First-principles data

With r2SCAN, we obtain for N migration by the vacancy mechanism in HfO2 (polar orthorhombic, on O's site, paired with a vacancy of O, charge +1) (remark: this method missed its lab check) a migration barrier (along [0 0 1]) of 1.24 eV. With r2SCAN, we obtain for a CaY₂Cu₃(100) slab (P4/mmm) (outermost layer 3 Cu, subsurface CaY₂) a work function of 3.85 eV. Calculations on an Ag₂FeSnS₄(110) slab (I4̄2m) (outermost layer FeSnS₂, subsurface Ag₂S₂, from the bulk band edges) with HSE06 yield an ionization potential of 7.14 eV. With HSE06, we obtain for N vacancy in 4H-AlN (P63mc) (site 2a at 0 0 0.31) a transition level above valence band (+3/+2) of 0.73 eV, a transition level below conduction band (+3/+2) of 4.58 eV, a transition level above valence band (+2/+1) of 0.94 eV, a transition level below conduction band (+2/+1) of 4.36 eV, a transition level above valence band (+1/0) of 4.12 eV and a transition level below conduction band (+1/0) of 1.18 eV. With r2SCAN, we obtain for the (100) surface of LaGaTiO5 (C2/c) (ending in O over O and LaGaTiO) a surface energy of 0.69 J/m². With r2SCAN with HSE06 band edges, we obtain for N on S's site in CaB4S7 (Pmn21) (site 4b at 0.24 0.84 0.51) (remark: further charges may be stable) an emission width at 300 K (electron capture at charge 0) of 0.38 eV. Calculations on a LiHSeO₃(001) slab (P2₁2₁2₁) (outermost layer O, subsurface Li, from the bulk band edges) with r2SCAN yield an ionization potential of 6.90 eV. With r2SCAN, we obtain for a TlIn₃S₅(010) slab (C2/m) (outermost layer TlIn₃S₅, subsurface TlIn₃S₅) a surface energy of 0.45 J/m². With HSE06, we obtain for Ga_Hf in HfZrO₄ (Pc) (an ordered alloy) (remark: some electrons of Ga_Hf(-3) may be the host's own; the host may rearrange around Ga_Hf(-3); shallow levels aren't counted) a lowest stable charge of -3 e. With HSE06, we obtain for In_Cd in CdZnTe₂ (R3m) a transition level above valence band (+1/0) of 1.67 eV and a transition level below conduction band (+1/0) of 0.01 eV. Calculations on Se on S's site in CuBSeS (Cc) (in the growth that favours it most) with r2SCAN with HSE06 band edges yield a formation energy with Fermi level at valence band top (charge 0) of 0.13 eV, a formation energy with Fermi level at valence band top (charge -1) of 3.16 eV and a formation energy with Fermi level at valence band top (charge -2) of 5.59 eV. Calculations on B_Si in MgAl₂SiN₄ (I4̄2m) with HSE06 (remark: further charges may be stable) yield a transition level above valence band (+1/0) of 1.23 eV, a transition level below conduction band (+1/0) of 3.26 eV, a transition level above valence band (0/-1) of 1.45 eV and a transition level below conduction band (0/-1) of 3.03 eV. Calculations on Li on Zn's site in Cu2ZnSnS4 (I-4) (in the growth that favours it most) with r2SCAN with HSE06 band edges yield a formation energy with Fermi level in mid gap of 0.27 eV. Calculations on a randomly substituted solid solution of Mg₂Ge₀.₁₁₄Si₀.₈₈₆ (Fm3̄m) with HSE06 yield a calculated band gap with spin-orbit coupling of 0.53 eV and a calculated gap bowing of 0.02 eV. Calculations on a Cu₂O(100) slab (P2₁/m) (outermost layer half a plane of Cu, subsurface O) with r2SCAN yield an outer atoms move out from slab middle (Cu) of -0.95 Å. Calculations on the (010) surface of YMg10Ag2 (Fmmm) (ending in 2 Mg over 2 Mg and 2 Ag) with r2SCAN yield a work function of 3.53 eV. With HSE06, we obtain for an Y₃MoO₇(110) slab (C222₁) (outermost layer half a plane of O, subsurface 3 O, Y₂Mo₂, 3 O, 2 O and 2 O, from the bulk band edges) an electron affinity of 4.16 eV. Calculations on Si_Ga in CuGa₃As₂Te₂ (P4̄m2) (site 1d at 0 0 0.5) with HSE06 yield a transition level above valence band (+1/0) of 0.93 eV and a transition level below conduction band (+1/0) of 0.00 eV. With r2SCAN, we obtain for the (100) surface of WMnIr6 (P4/mmm) (ending in half a plane of MnIr over 2 Ir) a moment within spheres of topmost atoms (Mn) of 4.09 μB. Calculations on a VTe₄(100) slab (P4/mcc) (outermost layer Te, subsurface Te and V) with r2SCAN+rVV10 yield a moment within spheres of topmost atoms (V) of 1.78 μB. With r2SCAN with HSE06 band edges, we obtain for Cl on O's site in NaI3O8 (P-4) (site 4h at 0.27 0.43 0.79) a zero phonon line (hole capture at charge -1) of 2.49 eV, a relaxation energy (hole capture at charge -1) of 0.91 eV, a mean phonon energy (hole capture at charge -1) of 46 meV, a lower bound on the Huang Rhys factor (hole capture at charge -1) of 19.9, a classical barrier to nonradiative capture (hole capture at charge -1) of 0.67 eV and an emission peak if radiative (hole capture at charge -1) of 1.57 eV. With r2SCAN with HSE06 band edges, we obtain for S_P in Ca₅Al₂P₆ (Pbam) (site 4h at 0.16 0.1 0.5, in the growth that favours it most) a formation energy with Fermi level at valence band top (charge +1) of 0.44 eV and a formation energy with Fermi level at valence band top (charge -1) of 2.18 eV. Calculations on neutral V_Sn in Heusler ScNi₂Sn (Sn-rich) with r2SCAN (remark: ends as Ni on Sn's site beside a vacancy of Ni) yield a defect formation energy of 1.69 eV. With HSE06, we obtain for a nearest-neighbor B_Mg–Ti_Mg pair in MgO (remark: B_Mg–Ti_Mg can rearrange into a lower defect) a binding energy (positive if they attract) (B_Mg(+1) + Ti_Mg(+2) → B_Mg–Ti_Mg(+3)) of 0.08 eV, a binding energy (positive if they attract) (B_Mg(+1) + Ti_Mg(+1) → B_Mg–Ti_Mg(+2)) of 0.12 eV, a binding energy (positive if they attract) (B_Mg(+1) + Ti_Mg(0) → B_Mg–Ti_Mg(+1)) of 0.19 eV, a binding energy (positive if they attract) (B_Mg(0) + Ti_Mg(0) → B_Mg–Ti_Mg(0)) of 0.16 eV and a binding energy (positive if they attract) (B_Mg(-1) + Ti_Mg(0) → B_Mg–Ti_Mg(-1)) of 0.60 eV.